First-principles data

r²SCAN gives a-In2O3 with interstitial O (charge -2, as an oxide ion, with O bonded to In at 2.16 Å, In at 2.18 Å, In at 2.20 Å, In at 2.27 Å) (remark: a learned potential made the glass) a highest harmonic LVM wavenumber of the defect in a rigid host of 525 cm-1.

r²SCAN predicts that O-site F in amorphous In-Ga mixed oxide ([In]:[Ga] = 1:5) (charge: +1, species: fluoride, F neighbors: Ga 1.91 Å, Ga 2.04 Å) (remark: a learned potential made the glass) has a highest harmonic LVM wavenumber of the defect in a rigid host of 430 cm-1 and an AIM charge q(F) of that atom of -0.79 e.

r²SCAN predicts that F on O's site in amorphous In-Ga-Zn oxide (In:Ga:Zn = 10:1:1) (charge +1, as a fluoride ion, with F bonded to Ga at 1.87 Å, Zn at 2.14 Å) (remark: a learned potential made the glass) has a highest harmonic LVM wavenumber of the defect in a rigid host of 460 cm-1 and an AIM charge q(F) of that atom of -0.80 e.